First-principles data

| compound | space group | functional | energy of mixing from SnO2 and ZrO2 in the P42/nmc structure [meV/atom] |
|---|---|---|---|
| Zr3SnO8 | I-42m | r2SCAN | -10.96 |